{"compound": "manganese at the Σ13 (320) symmetric tilt boundary about the [001] axis in fcc copper", "system": "substituted for Cu, areal solute concentration 4.34 atoms/nm²", "method": "DFT-LDA", "magnetic moment of the Mn solute [μB]": 3.73}
{"compound": "Mn-on-Al substitutional defect at a CsCl-type RuAl Σ5 (310)[001] symmetric tilt CSL boundary", "system": "segregant areal density 1.18 nm^-2", "method": "DFT-LDA", "magnetic moment of the Mn solute [μB]": 3.00}
{"compound": "Mn substituting for Mo at the (112)[1-10] symmetric tilt grain boundary in C11b MoSi2", "system": "1.22 solute atoms per nm²", "method": "GGA-PBEsol", "remark": "the functionals differ on the solute's moment", "magnetic moment of the Mn solute [μB]": 0.00}